Simulation summary

Calculations on the initial uptake of RuO4 after the inhibitor trimethylamine (100 Pa; a full layer wherever it stays) on bare Ru(0001) versus methylated amorphous SiO2 (a model of SiOCH), with 2.8 Si-CH3 and 1.4 OH per nm² (precursor at 10 Pa) with transition-state theory on r2SCAN+rVV10 (no better than guessing on published processes) (remark: this method missed its lab check on sticking probabilities; first steps on ideal surfaces, not a film's selectivity; one patch of a glass that a learned potential made; the slab may have a lower form; this approach missed its lab check on selectivity; uptake on Ru(0001) may be too high; uptake on SiOCH may be too low) yield a log10 of the uptake rate ratio of Ru(0001) to SiOCH at 150 °C of 13.2, a log10 of the uptake rate ratio of Ru(0001) to SiOCH at 250 °C of 11.5 and a log10 of the uptake rate ratio of Ru(0001) to SiOCH at 350 °C of 10.2.